DFT results

[r²SCAN] Sr7LaTa6V2O24 (space group R3): largest local moment = 1.96 μ_B, volume magnetization μ_0M = 0.00 T, abs((N_↑ − N_↓)/(N_↑ + N_↓)) at E_F = 0.00 %, lowest energy among non-FM spin configurations, referenced to FM = -42 meV per magnetic atom